Computed values

[PBE0-D3(BJ)//ωB97X-D3(BJ)] gas-phase reaction HfCp2Cl2 + Si(OH)2(OSiH3)2 → Hf(OSi(OH)(OSiH3)2)Cp2Cl + HCl, second reactant: a molecular model of a geminal silanol; surface modeled: silica (remark: not checked against measurements): H(products) − H(reactants) at 298 K = -0.9 kJ/mol
[DFT (r2SCAN)] amorphous SiO₂ with one added V atom, charge state +1, averaged over cells (remark: a learned potential made the glass): Q_Bader(V) at the initial minimum of the migration path = 0.95 e, N↑ − N↓ in the initial state of migration = 4 Bohr magnetons, d_min(V–X), X = any atom, migration initial state = 2.19 Å, deformation energy of the glass, initial site of the hop = 0.63 eV
[HSE06 on r2SCAN+rVV10 geometries] tetragonal (P42/nmc) Hf0.5Zr0.5O2 with La on 6.25% of the cation sites, Ga on 6.25% of the cation sites and compensating vacancies on 3.12% of the O sites, stress-free, one quasi-random Hf14Zr14La2Ga2O62 cell (remark: not checked against measurements): calculated band gap (counting any defect levels) = 5.54 eV
[DFT (PBEsol)] bcc Mo Σ3(111)[1-10] symmetric tilt grain boundary with interstitial B, 30-site bicrystal (narrowest width 4.5 Å, GBs 14 Å apart) with one B per 0.17 nm² of GB, stretched normal to the GB plane at 0 K with the lateral cell vectors frozen (remark: not checked against measurements): theoretical tensile strength change compared with the solute-free boundary = -11.1 %
[r2SCAN+rVV10] aniline adsorbed on amorphous SiO2 with 4.1 Si-CH3 per nm², molecular adsorbate, areal density 0.69 nm⁻² (remark: one small patch, and a learned potential made the glass): nearest nonbonded approach of adsorbate H to surface O = 2.38 Å
[rev-vdW-DF2] reaction Nb(N(CH3)2)5(g) + 2 SiCl4(g) + 3/2 H2(g) → NbSi2(s) + 5 HCN(g) + 5 CH4(g) + 8 HCl(g) (remark: this method missed its lab check, putting depositions too far uphill): reaction energy from total electronic energies = 11.36 eV, Gibbs free energy change at 200 °C for gaseous reactants and products each at 1 bar = 0.49 eV, Gibbs free energy change at 300 °C for gaseous reactants and products each at 1 bar = -1.51 eV, Gibbs free energy change at 400 °C for gaseous reactants and products each at 1 bar = -3.50 eV
[LAK on r2SCAN geometries] amorphous In-Ga-Zn oxide (In:Ga:Zn = 1:1:2), O atom (bonded to 4 In; 3.52 Å from the defect) at an O vacancy holding one H (charge +1; as H on metal; the missing O was bonded to 2 In and 2 Zn; nearest metals Zn at 1.9 Å, In at 2.1 Å, In at 2.5 Å, Zn at 3.0 Å and Ga at 3.4 Å) (remark: such values missed their lab check; a learned potential made the glass): nuclear quadrupole coupling constant C_Q of ¹⁷O = -1.89 MHz
[ωB97M-V//ωB97X-D3(BJ)] gas-phase dissociation nPrOH⁺ → CH3CH2CH2O⁺ (rearranged) + H, parent molecule: 1-propanol (remark: not checked against measurements): E_diss at 0 K = 0.68 eV
[rev-vdW-DF2//r2SCAN+rVV10] α-AlF3(01-12) with one added AlF3 unit, reaction Al* + F* + HCl(g) → AlCl* + HF(g) at the added Al atom (originally bonded to 5 F), 1.92 nm² cell (remark: not checked against measurements): ΔE_uptake of the ligand = 0.32 eV
[RPBE//rev-vdW-DF2] CHCCHO on Cu(111) (remark: the same calculation in rev-vdW-DF2 missed its lab check on binding energies): adsorption Gibbs free energy ΔG_ads(T, p) at T = 200 °C and p = 10 Pa, harmonic approximation = 0.69 eV, adsorption Gibbs free energy ΔG_ads(T, p) at T = 300 °C and p = 10 Pa, harmonic approximation = 0.97 eV, adsorption Gibbs free energy ΔG_ads(T, p) at T = 400 °C and p = 10 Pa, harmonic approximation = 1.25 eV
[PBEsol ΔSCF on r2SCAN+rVV10 geometries] Cl/Si(100)-(2×1) (1 ML, one Cl per dimer atom), S atom (in O2S; bonded to 2 O, and to Si of the surface) of reacted SO2 (inserted into a surface Si-Si bond), 0.85 nm⁻² coverage (remark: not checked against measurements; other products may be lower; less sure, as electrons probably drifted into a level that the hole pulls down): ΔBE(S 2p3/2) vs. gas-phase SO₂ (reference S bonded to 2 O) = -3.81 eV
[transition-state theory on r2SCAN+rVV10] a-Al₂O₃ slab with 7.2 surface OH per nm², pivalic acid adsorbed, 1.11 nm² surface unit cell, gas-phase pressure of 10 Pa (remark: not checked against measurements; includes a surface proton's move; one patch of a glass that a learned potential made; the slab has a lower form): log10 of the equilibrium fractional coverage by the intact molecule at 250 °C, ignoring reactions = -0.1